compound  symmetry  functional  remark  result  observed
K₂NaP  Cmcm, orthorhombic  HSE06 hybrid DFT  -  computed E_g^dir 0.86 eV; density ρ 1.70 g/cm3; energy above the lowest-energy combination of other phases 50 meV per atom  -
PbTeO₃  R3m, rhombohedral  r²SCANh  -  computed E_g^dir 2.67 eV; density ρ 6.39 g/cm3  PbTeO3 (cubic): density = 7.39 g/cm³ (directly measured density)
AlBS₃  P3̄1m, trigonal  r²SCAN+D4  -  computed E_g^dir 0.89 eV  -
Lu₂ReO₄F₅  C2/c, monoclinic  HSE06 hybrid DFT  -  computed E_g^dir 5.56 eV  -
CsCuMgTe₂  Cccm, orthorhombic  HSE06 hybrid DFT  -  computed E_g^dir 2.76 eV  -
Rb₂HfSe₃  R3̄, rhombohedral  HSE06 hybrid DFT  -  computed E_g^dir 2.88 eV  -
Pr₄Sc₃Rh₅O₁₈  P2₁/c, monoclinic  HSE06 hybrid DFT  4f levels left out  computed E_g^dir 2.53 eV  -
ordered LuOI₀.₅Br₀.₅  P4/nmm, tetragonal  HSE06 hybrid DFT  -  computed E_g^dir 4.55 eV  -